Calculated properties

| compound | space group | system | method | γ_surf [J m-2] |
|---|---|---|---|---|
| Sr₃CaTi₄O₁₂(20-3) slab | C2 | - | DFT (r2SCAN) | 1.1 |
| Rh2TeO6 | Pnnm | (110) surface | r2SCAN+U | 1.0 |
| La2GdSi2 | P4/mbm | (111) surface | DFT (r2SCAN) | 1.1 |
| LaNiC2 | Amm2 | (102) surface, no spin | DFT (r2SCAN) | 1.2 |